{"compound": "Si2N2O", "space_group": "Cmc21", "system": "Ni on Si's site, charge -1, spin 3/2, about C1 symmetry, nucleus: O with 2 Si at 1.62 to 1.63 Å, 4.33 Å from the atom with the most spin", "method": "r2SCAN on HSE06 geometries", "remark": "in a test radical the isotropic part was over 25% off the all-electron value", "¹⁷O A_iso [MHz]": -1.04, "¹⁷O dipolar hyperfine coupling T (A∥ = a_iso + 2T) [MHz]": -0.54}
{"compound": "bare β-Si3N4(0001)", "system": "reaction Ti(NMe2)3* → Ti(NMe2)2* + NMe2* (further dissociation; following Ti(NMe2)4 → Ti(NMe2)3* + NMe2*; the grafted Ti is bonded to three N of the surface), 1.50 nm² supercell", "method": "HSE06-D3(BJ)//r2SCAN+rVV10", "remark": "the initial surface has a lower form", "computed thin-slab E_g including surface states prior to reaction [eV]": 2.17, "highest occupied level of the slab relative to the vacuum level before the reaction [eV]": -4.81, "slab LUMO energy relative to vacuum before the reaction step [eV]": -2.64}
{"compound": "zincblende AsGa", "space_group": "F-43m", "system": "nearest-neighbor V_{As}–Si_{As} pair, spin-polarized, total moment 0 μB at charge state +2 and 1 μB at charge state +1", "method": "DD-r2SCAN", "remark": "one charge is never the lowest (negative U); such barriers missed their lab check, and real ones can be far lower", "classical activation energy for hole capture at charge +1, from the CC diagram [eV]": 0.01, "E_b (Marcus), hole capture, q = +1 [eV]": 0.00}
{"compound": "SiHCl3 adsorbate on the clean (100) surface of copper", "system": "molecular adsorption, coverage 0.99 nm⁻²", "method": "r2SCAN+rVV10", "remark": "at best metastable, as a reacted form is lower in r2SCAN+rVV10", "surface deformation energy [eV]": 0.01, "ΔE_def of the adsorbate [eV]": 0.01, "ΔE_int of the deformed adsorbate and slab [eV]": -0.62, "E_c^nl contribution to E_ads [eV]": -0.36, "ΔZPE of adsorption [eV]": -0.01, "largest harmonic wavenumber of the adsorbed species [cm^-1]": 1990}
{"compound": "Ni(111) surface under 3% biaxial compression", "method": "RPBE", "work function φ [eV]": 4.99}
{"compound": "vertical stack of monolayer SnSe2 (top) and polar monolayer CuBiP2Se6 (bottom)", "system": "polar layer strained into a √3×√3 on 1×1 coincidence cell at 30° rotation, with both its copper side and its dipole facing SnSe2", "method": "HSE06-D3(BJ) on r2SCAN+rVV10 geometries", "remark": "not checked against measurements", "out-of-plane electrostatic potential difference Δφ, vacuum above minus below [V]": 0.179}
{"compound": "reaction Ru(tmm)(CO)3* → Ru(CO)3* + tmm* on Al-terminated RuAl(100) precovered with 5.0 C2H5 per nm²", "system": "1.61 nm² cell, tmm: trimethylenemethane", "method": "harmonic transition-state theory on rev-vdW-DF2", "remark": "this method missed its lab check on clean surfaces' barriers; DFT didn't follow the whole path; may be too fast, as any rise to the separated fragments isn't counted", "log10 k_f(200 °C) in s⁻¹": -7.2, "log10 k_f(300 °C) in s⁻¹": -4.1, "log10 k_f(400 °C) in s⁻¹": -2.0, "log10 γ (reaction probability per gas-phase collision with the surface, no blocking by the layer, 300 °C)": -18.4}
{"compound": "aqueous cleavage of the Si-Si bond of SiF3-SiH2PH2 (a cluster model of phosphorus-doped silicon) by HF", "system": "3 added explicit waters, c(etchant) = 1 mol/L, associative path instead of the lowest path located", "method": "DLPNO-CCSD(T)/CBS//B3LYP-D4 plus ωB97M-V/SMD solvation", "remark": "this method missed its lab check", "activation free energy at 25 °C (largest rise from the reactants or any earlier minimum) [kJ/mol]": 124.1}
{"compound": "monoclinic Ga2O3", "system": "nearest-neighbor V_{O}–Zr_{Ga} pair, occupying the Ga(6 O, mean 2.00 Å) and O(4 Ga, mean 2.01 Å) sites, net magnetization 1 μB in charge state +2 and 0 μB in charge state +1, metastable configuration in charge states +2 and +1", "method": "HSE06", "remark": "one charge is never the lowest (negative U); the pair isn't bound at some charges; such energies were too low in their lab check", "E_em for electron capture at q = +2 (vertical, if radiative) [eV]": 0.68, "vertical photoionization energy for electron emission from charge state +1 [eV]": 3.11}
{"compound": "amorphous gallium zinc oxide with an atomic Ga:Zn ratio of 5:1", "system": "Ga atom (with a share of the trapped electrons; neighbours O at 1.90, 1.94 and 1.95 Å; H at 2.07 Å; nearest metal Ga at 2.57 Å; 1.61 Å from the defect) at an O vacancy holding one H (charge -1; as H on metal; the missing O was bonded to 3 Ga; nearest metals Ga at 1.6 Å, Ga at 1.7 Å, Ga at 2.2 Å, Ga at 3.2 Å and Ga at 3.3 Å)", "method": "HSE06 ΔSCF on r2SCAN geometries", "remark": "not checked against measurements; a learned potential made the glass; metals trap two of the electrons; without the cell's charged background, about 0.2 eV higher per unit of positive charge", "Ga 2p XPS binding energy shift vs. the mean over Ga atoms in the defect-free film [eV]": -0.33}
{"compound": "hydroxylated bixbyite In2O3(111), with 3.4 bridging OH per nm²", "system": "reaction O-SnMe3* + H2O → O-SnMe2(OH)* + CH4 (co-reactant's ligand exchange; following O-H* + SnMe4 → O-SnMe3* + CH4; the grafted Sn is bonded to one O of the surface), 1.78 nm² cell", "method": "r2SCAN+rVV10", "remark": "this method missed its lab check on barriers; a higher saddle may lie on the way; the barrier may be largely the molecule's release from another site", "forward reaction barrier from the adsorbed state [eV]": 1.49, "TS energy vs. separated reactants [eV]": 0.40, "E_a,rev (from adsorbed products) [eV]": 1.48}
{"compound": "vapor-phase ligand metathesis of HfH3(CH3O) with AlH3 giving HfH4 and AlH2(CH3O)", "method": "PW6B95-D3(BJ)//ωB97X-D3(BJ)", "remark": "not checked against measurements; the saddle lies below the separated products", "Δ‡H at 298 K (singlet PES, referenced to separated reactants) [kJ/mol]": -60.7}
{"compound": "α-cristobalite SiO2(101) with 4.9 single silanols per nm²", "system": "reaction O-Pd(acac)* + H2 → O-PdH* + Hacac (co-reactant's ligand exchange; following O-H* + Pd(acac)2 → O-Pd(acac)* + Hacac; the grafted Pd is bonded to one O and one OH of the surface), 1.63 nm² cell", "method": "HSE06-D3(BJ)//r2SCAN+rVV10", "energy of the slab's lowest unoccupied state relative to the vacuum level after reaction and removal of any gas-phase product [eV]": -2.47}
{"compound": "gas-phase NiCl2 + HN(CH3)2 ⟶ Ni(N(CH3)2)Cl + HCl", "method": "transition-state theory with Eckart tunneling on r2SCAN-D4//ωB97X-D3(BJ)", "remark": "the same calculation in ωB97M-V missed its lab check on rates; the pair may be trapped as a complex", "log10 k at 100 °C (high-pressure limit, k in cm³ molecule⁻¹ s⁻¹)": -17.8, "log10 k at 200 °C (high-pressure limit, k in cm³ molecule⁻¹ s⁻¹)": -16.8, "log10 k at 300 °C (high-pressure limit, k in cm³ molecule⁻¹ s⁻¹)": -16.1, "log10 k at 400 °C (high-pressure limit, k in cm³ molecule⁻¹ s⁻¹)": -15.6}
{"compound": "gaseous HfCl3(OPh)", "system": "name: trichloro(phenoxo)hafnium", "method": "binary-encounter-Bethe (BEB) theory on G0W0 levels//ωB97X-D3(BJ)", "remark": "not checked against measurements", "total electron ionization (EI) cross-section maximum [Å²]": 28.9, "position of the maximum in the electron ionisation cross-section [eV]": 72}
{"compound": "AlH3(N(CH3)3) adsorbed on Al-terminated Al3Ta(110) precovered with 17.2 Al per nm²", "system": "1.4 nm² cell", "method": "r2SCAN+rVV10//rev-vdW-DF2", "remark": "the same calculation in rev-vdW-DF2 missed its lab check on clean surfaces", "adsorption energy ΔE_ads (exothermic negative) [eV]": -1.03, "shift in adsorption energy vs. the clean surface (positive if weaker) [eV]": 0.80}